TASK run on near-interface Si dangling bond backed by three N, Si3N4 on GaN(1-100), 4.5 Å into the amorphous Si3N4 from interface 1 (remark: one site in one model; a metastable level in HSE06; the same calculation in HSE06 missed its lab check) finished: E_t − E_v (+1/0), GaN = 2.75 eV, E_t − E_v (0/-1), GaN = 3.10 eV